DFT results

DD-r2SCANH gives GeO₈Sr₆ [Fm3̄m] a calculated lowest direct band-gap energy E_dir of 4.355 eV.
PET-OMat-S (machine-learned potential) predicts that V4Ni [C2/m] (-3% biaxial strain in the (001) plane) has a wavenumber of the lowest-lying optical phonon at the Brillouin zone centre (negative if imaginary) of 136.9 cm-1.
DFT (r2SCAN) gives CsH₂K [R3m] an electron effective mass of 0.47 m_0.
PET-MAD-S 1.6 (machine-learned potential) gives AuGaSe₂ [I4̄2d] (keeping the AgGaSe₂ lattice) a wavenumber of the lowest-lying optical phonon at the Brillouin zone centre (negative if imaginary) of -35.06 cm-1.
DFT (LDA) gives PtSi2 [Fm-3m] an electronic density of states near the Fermi level (within about 0.2 eV) of 0.295 states/eV per atom and a mean magnitude of the group velocity on the Fermi surface of 6.528 10⁵ m/s.
DFT (LDA) predicts that Ca₄GeSe₅ [I4] has a calculated lowest direct band-gap energy E_dir of 1.998 eV.
hybrid DFT (HSE06) gives AgAlAu₂ [C2/m] (keeping the Au₂AgZn lattice) (remark: without LO-TO splitting) a highest-frequency Γ mode without LO–TO splitting of 240 cm-1.
DD-RSH-CAM gives KRbLaBiSe4 [P2/m] a calculated electronic band gap of 2.69 eV.